monoclinic HfO₂(1̄11) hydroxylated to 2.3 bridged and 2.3 terminal OH groups/nm², C atom (bonded to 3 H and B, and to Hf of the surface) of intact adsorbed BMe3, coverage 0.76 per nm² / PBEsol ΔSCF on r2SCAN+rVV10 geometries (remark: its lab check passed, but had no case like this) / binding energy E_b of the carbon 1s level with respect to the vacuum level of the surface without adsorbates (calibrated to one measured line): 288.17 eV